DFT results

When tetragonal In2CO (space group P4/mmm) (biaxial ε_∥ = +1%, (001) plane) is calculated with DFT (PBE), the ε_⊥ (normal to the (001) plane) is -0.717 %.
We ran PET-OMAD-S (machine-learned potential) on Li2TaNbO6 (space group R3) (+3.6% biaxial strain in the (0001) plane, other dimensions held) and found that its strain energy per atom is 19.29 meV/atom and its avg. in-plane stress (+ = tension) is 7.241 GPa.
We ran DFT (r2SCAN) on SnCdHgSe3 (space group P3m1) and found that its density ρ is 5.793 g cm⁻³, its mean nearest-neighbor separation is 2.700 angstrom, its a-axis length is 4.347 angstrom, its length of lattice vector c is 11.71 angstrom and its average distance from the Sn site to its 4 nearest neighbors is 2.941 angstrom.
We ran DFT (PBEsol) on tetragonal HfTa (space group P4/mmm) and found that its lowest ω_opt(Γ) (< 0 if imaginary) is 73.44 cm^-1.
We ran DFT (PBEsol) on hexagonal GeSnO4 (space group P63mc) and found that its lowest ω_opt(Γ) (< 0 if imaginary) is -143.6 cm^-1, its orientationally averaged electronic relative permittivity ε_r,∞ is 2.557, its directionally averaged long-wavelength refractive index is 1.599 and its double refraction (n_e − n_o) is 0.000.
We ran DFT (PBE) on a freestanding sheet of Bi3AsSe6 and found that its average electron effective mass is 0.12 m0.
When YSc2InN4 (space group P4mm) (-1.5% biaxial strain in the (001) plane) is calculated with DFT (r2SCAN) (remark: without LO-TO splitting), the highest optical phonon frequency at Γ is 608 cm^-1.
When hexagonal K6ZnSe4 (space group P63mc) (under biaxial strain of +1.5% in the (0001) plane, other dimensions fixed) is calculated with DFT (PBE), the computed E_gap is 1.61 eV.
When trigonal SnPt2Se6 (space group P-3m1) (biaxial ε_∥ = +3%, (0001) plane) is calculated with r2SCAN+D3(BJ), the volume is 22.9 A^3/atom.
We ran PET-OMAD-S (machine-learned potential) on monoclinic CdHgIn2Al2O8 (space group Pm) (biaxial ε_∥ = -0.8%, (001) plane) and found that its volume is 12.2 A^3/atom.
When NaDyS2 (space group R-3m) is calculated with DFT-LDA, the net magnetization is 1.25 μ_B/atom.
We ran hybrid DFT (HSE06) on CdHgZn2S4 (space group P3m1) (-2% biaxial strain in the (0001) plane) and found that its computed direct band gap is 1.630 eV.